Simulation summary

tetragonal BiOBr (P4/nmm, #129), two-dimensional structure, 3L by LDA => CBM depth below vacuum 5.1 eV
Ba2TlPCl2 (P-6m2), (11-20) surface, 4.4 Å film by LDA => CBM depth below vacuum 2.8 eV
monoclinic CdSbO₂Cl (P2₁/m, #11), (010) surface plane, 6.0 Å thick film by GGA-PBEsol => CBM depth below vacuum 3.3 eV
Ag2PdF4, (010) film, about 9 Å thick (on the ordered crystal's own axes) by r²SCAN => CBM depth below vacuum 4.5 eV
rhombohedral SiBiTe₃ (R3̄, #148), two-dimensional structure, 2L by LDA => CBM depth below vacuum 4.1 eV
HfSn₂F₈, point defect Pb_Sn in a sheet, 1-in-8 replacement by GGA-PBEsol (remark: doubtful) => CBM depth below vacuum 1.8 eV
Zr₂Hf₃S₉Te, two-dimensional structure by HSE => CBM depth below vacuum 4.9 eV
rhombohedral ZnHgO₂ (R3̄m, #166), (112̄0) surface plane, 4.8 Å thick film by r²SCAN => CBM depth below vacuum 4.0 eV
triclinic KC₂N₅H₄O₆ (P1, #1), two-dimensional structure, 2L by LDA (remark: doubtful) => CBM depth below vacuum 4.0 eV
tetragonal KBH₄, (001) surface plane, 16.3 Å thick film by LDA => CBM depth below vacuum 1.3 eV
monoclinic Cd₂Cs₂OSe₂ (C2/m, #12), (010) surface plane, 4.3 Å thick film by r²SCAN => CBM depth below vacuum 1.2 eV
CsZnInP2 (C2/m), (010) surface, 4.2 Å film by HISS => CBM depth below vacuum 2.2 eV
AgCdAlTe3 (Cm), (010) surface, 8.9 Å film by GGA-PBEsol => CBM depth below vacuum 3.9 eV
monoclinic Cd₃O₂Cl₂ (P2₁/c, #14), (001) surface plane, 14.9 Å thick film by r²SCAN => CBM depth below vacuum 4.3 eV
monoclinic Pt₃HfS₈ (C2/m, #12), two-dimensional structure, 1L nanosheet by rVV10 => CBM depth below vacuum 5.3 eV
monoclinic Rb₅H₃Cl₂ (C2/m, #12), (010) surface plane, 8.7 Å thick film by r²SCAN (remark: doubtful: the cells may differ in a second way, such as a distortion that only some of them made, so their differences needn't come from the stated change) => CBM depth below vacuum 0.4 eV
trigonal Cd₂RaSb₂ (P3̄m1, #164), (112̄0) surface plane, 12.0 Å thick film by HSE => CBM depth below vacuum 3.0 eV
tetragonal TlS (I4/mcm), (100) surface, 11.5 Å film by LDA => CBM depth below vacuum 4.8 eV
monoclinic Ga₂In₃P₃Sb₂ (Cm, #8), (010) surface plane, 6.3 Å thick film by r²SCAN => CBM depth below vacuum 4.6 eV
Li2BaGeO4 (I-42m), (100) surface, 13.4 Å film by rVV10 => CBM depth below vacuum 3.1 eV
ZnGeN2 (R3m), (11-20) surface, 8.0 Å film by LDA => CBM depth below vacuum 5.3 eV
arsenopyrite-type RhP2 (P21/c), (100) surface, 15.8 Å film by rev-vdW-DF2 => CBM depth below vacuum 5.3 eV
SrNiH6 (R-3m), (11-20) surface, 7.0 Å film by GGA-PBEsol => CBM depth below vacuum 3.6 eV
monoclinic Sb₃AsS₆ (P2₁/m, #11), two-dimensional structure, 2L by rVV10 => CBM depth below vacuum 4.8 eV
triclinic AuSc₃O₆ (P1̄, #2), (100) surface plane, 6.4 Å thick film by GGA-PBEsol => CBM depth below vacuum 3.7 eV
triclinic ReWS₄ (P1̄, #2), two-dimensional structure, 1L nanosheet by r²SCAN+D3(BJ) => CBM depth below vacuum 5.8 eV
orthorhombic SnRuLi₂O₆ (Pnn2, #34), (100) surface plane, 4.9 Å thick film by GGA-PBEsol => CBM depth below vacuum 5.4 eV
monoclinic InAgSTe (Cc, #9), (010) surface plane, 4.3 Å thick film by LDA => CBM depth below vacuum 4.0 eV
layered perovskite TiSr₂O₄, (100) surface plane, 7.7 Å thick film by r²SCAN => CBM depth below vacuum 1.4 eV
tetragonal Cs₂SbOF₅ (I4mm, #107), (100) surface plane, 12.6 Å thick film by r²SCAN => CBM depth below vacuum 2.4 eV
RuI₃, two-dimensional structure by HSE12 (remark: doubtful) => CBM depth below vacuum 4.8 eV
LuH₂Br, two-dimensional structure by HSE => CBM depth below vacuum 2.8 eV